Calculated properties

a layer of atomic F on the Si-terminated tetragonal MoSi2(112) surface, 9.7 F atoms/nm² by rev-vdW-DF2 (remark: this method missed its lab check on pure metals) -> reaction energy per F atom for HF(g) → F* + ½ H$_{2}$(g), negative if exothermic -1.19 eV